First-principles data

Within PBEsol ΔSCF on r2SCAN+rVV10 geometries, a surface Ru atom (bonded to 9 Ru, and to O of the adsorbate; 0.1 Å above the adsorbate-free surface's top heavy atom) beside intact adsorbed HCOOH on Ru(0001) (clean surface) (coverage 0.99 × 10¹⁴ cm⁻²) (remark: at best metastable, as a reacted form is lower) is found to have a core-level Ru 3d5/2 binding energy (from the Fermi level, calibrated to one measured line) of 279.88 eV and a core-level Ru 3d5/2 binding-energy shift (relative to the substrate's own line) of -0.11 eV.